DFT results

When lanthanum scandium tin carbide (La2ScSnC) (P4/mmm) is calculated with DFT-r2SCAN, the mean Bader atomic volume of lanthanum is 23.9 Å^3, the mean Bader atomic volume of scandium is 14.4 Å^3, the mean Bader atomic volume of tin is 45.9 Å^3 and the mean Bader atomic volume of carbon is 19.1 Å^3.
We ran DFT-r2SCAN on Ca4AcO(BO3)3 (Cm) and found that its mean Bader atomic volume of calcium is 12.1 Å^3, its mean Bader atomic volume of actinium is 21.3 Å^3, its mean Bader atomic volume of boron is 1.7 Å^3 and its mean Bader atomic volume of oxygen is 16.4 Å^3.
When iron nickel phosphide (FeNiP) (P-62m) is calculated with DFT-r2SCAN, the mean Bader atomic volume of iron is 9.8 Å^3, the mean Bader atomic volume of nickel is 10.1 Å^3 and the mean Bader atomic volume of phosphorus is 13.9 Å^3.
When Y5IrS4 (I4/mmm) is calculated with DFT-r2SCAN, the mean Bader atomic volume of yttrium is 15.2 Å^3, the mean Bader atomic volume of iridium is 32.6 Å^3 and the mean Bader atomic volume of sulfur is 27.4 Å^3.
We ran DFT-r2SCAN on barium carbide (BaC8) (Fddd) and found that its mean Bader atomic volume of barium is 34.0 Å^3 and its mean Bader atomic volume of carbon is 9.6 Å^3.
When La2GaBi4 intermetallic (P-4m2) is calculated with r²SCAN+rVV10, the mean Bader atomic volume of lanthanum is 24.4 Å^3, the mean Bader atomic volume of gallium is 21.6 Å^3 and the mean Bader atomic volume of bismuth is 36.6 Å^3.
When La2YAg3 intermetallic (P4/mmm) is calculated with DFT-r2SCAN, the mean Bader atomic volume of lanthanum is 25.0 Å^3, the mean Bader atomic volume of yttrium is 17.3 Å^3 and the mean Bader atomic volume of silver is 30.3 Å^3.
When calcium platinum arsenide (CaPt5As) (R-3) is calculated with DFT-r2SCAN, the mean Bader atomic volume of calcium is 12.2 Å^3, the mean Bader atomic volume of platinum is 19.0 Å^3 and the mean Bader atomic volume of arsenic is 14.6 Å^3.
When BaYAgS3 (P21/m) is calculated with r²SCAN+rVV10, the mean Bader atomic volume of silver is 18.4 Å^3, the mean Bader atomic volume of barium is 26.5 Å^3, the mean Bader atomic volume of yttrium is 14.4 Å^3 and the mean Bader atomic volume of sulfur is 30.0 Å^3.
We ran r²SCAN+rVV10 on C16H18FN (C2) and found that its mean Bader atomic volume of carbon is 9.6 Å^3, its mean Bader atomic volume of hydrogen is 6.8 Å^3, its mean Bader atomic volume of nitrogen is 16.6 Å^3 and its mean Bader atomic volume of fluorine is 15.4 Å^3.
When Sc5CoIn4 (P4/mmm) is calculated with DFT-r2SCAN, the mean Bader atomic volume of scandium is 13.1 Å^3, the mean Bader atomic volume of cobalt is 22.6 Å^3 and the mean Bader atomic volume of indium is 30.6 Å^3.
When Hf2PdPt intermetallic (Pmn2_1) is calculated with DFT-r2SCAN, the mean Bader atomic volume of hafnium is 13.8 Å^3, the mean Bader atomic volume of palladium is 21.6 Å^3 and the mean Bader atomic volume of platinum is 25.1 Å^3.